crystal & space group & case & theory & mean distance to the nearest neighbour [Å] & distance between the film's outermost nuclei [Å] & shortest distance between two atoms [Å] \\
\hline
(10-10)-oriented hexagonal CdTe surface & - & t_film = 8.1 Å & PBE & 2.791 & 5.955 & 2.745 \\
(11-20)-oriented WC-type WN surface & - & t_film = 7.2 Å & PBE & 2.138 & 5.594 & 2.100 \\
(10-10)-oriented intermetallic RhCo surface & P6_3/mmc & t_film = 6.8 Å & PBEsol & 2.485 & 5.780 & 2.453 \\
potassium fluoride KF & Fm-3m & (001) slab, t_film = 5.3 Å & PBEsol & 2.594 & 2.639 & 2.594 \\
(10-10)-oriented ordered Sc0.5Al0.5N surface & R-3m & t_film = 5.3 Å & PBE & 1.908 & 4.386 & 1.801 \\
(11-20)-oriented RbBa2PCl2 surface & P-6m2 & t_film = 4.5 Å & PBEsol & 3.037 & 2.322 & 2.970 \\
(100)-oriented ordered In0.6Ga0.4P surface & I-4m2 & t_film = 6.1 Å & PBE & 2.472 & 4.668 & 2.388 \\
(001)-oriented pseudobrookite-type MgTi2O5 surface & - & t_film = 10.1 Å & PBE & 1.855 & 9.078 & 1.688 \\
(001)-oriented θ-Al2O3 surface & - & t_film = 16.4 Å & PBEsol & 1.775 & 15.37 & 1.709 \\
iridium zinc boride Ir2ZnB2 & I4/mmm & (101) slab, t_film = 11.6 Å & PBE & 2.209 & 10.85 & 2.054 \\
(001)-oriented orthorhombic PdSi surface & - & t_film = 15.4 Å & PBE & 2.447 & 14.32 & 2.422 \\
lanthanum ruthenium arsenide LaRu2As2 & I4/mmm & (100) slab, t_film = 8.4 Å & PBEsol & 2.522 & 6.671 & 2.347 \\